Simulation summary

BH2Cl* on Ru(0001) | rev-vdW-DF2 | shortest bond from adsorbate B to surface Ru: 2.16 Å | shortest bond from adsorbate H to surface Ru: 1.79 Å | shortest bond from adsorbate Cl to surface Ru: 2.50 Å | B-H bond length within the adsorbate: 1.34 Å | B-Cl bond length within the adsorbate: 1.87 Å